First-principles data

- K2HfI6 (R-3): DFT-r2SCAN (remark: doubtful: it includes the strain energy of another functional's geometry) formation enthalpy -1.52 eV/atom
- WPtGe (P4/nmm): DFT-PBEsol (remark: doubtful) Drude plasma energy ħω_p along the c axis 2.487 eV
- Ag2Co3Ru3 (P3m1): DFT-HSE06 (remark: not the ground state) net spin moment 1.21 Bohr magnetons per atom
- W2SeS2Te (Cm), -1% uniaxial strain along [001]: r2SCAN+rVV10 energy relative to the unstrained structure 1.277 meV/atom, longitudinal stress in uniaxial tension (+) or compression (−) -1.990 GPa
- Pb2MnTeO6 (Fm-3m), on the lattice of Ba2MnTeO6: DFT-HSE06 largest on-site spin moment 4.449 μ_B
- B2CSe (I-42d): DFT-PBEsol single-crystal elastic constant C13 109.2 GPa, single-crystal elastic constant C33 407.7 GPa, single-crystal elastic constant C44 213.9 GPa, ν_H 0.148, polycrystalline P-wave velocity 9.613 km s⁻¹, transverse elastic wave velocity in the polycrystal 6.179 km s⁻¹
- Sc3CoIn2 (P4/mmm), +2.4% biaxial strain in the (110) plane: PBEsol+SOC net spin moment 0.05 Bohr magnetons per atom
- H6IrLiSr (F-43m): DFT-HSE06 calculated E_g 4.77 eV